First-principles data

one HF molecule on free-standing monolayer 1H-MoS2 with two S vacancies, one in each face and as close as they can be; rev-vdW-DF2 on r2SCAN+rVV10 geometries (remark: r2SCAN+rVV10 missed its lab check on the few such cases measured; the molecule can also react with the sheet); adsorption energy E<sub>ads</sub> in the physisorbed state (negative when bound) -0.193 eV
atomic O on the Si/Ti-terminated C54-TiSi2(131) surface, with a < b < c, O at 1.4 atoms/nm², most stable configuration; BEEF-vdW on rescaled rev-vdW-DF2 geometries (remark: the same calculation in rev-vdW-DF2 missed its lab check on pure metals); adsorption energy of O relative to H<sub>2</sub>O(g) − H<sub>2</sub>(g) (negative = exothermic) -1.81 eV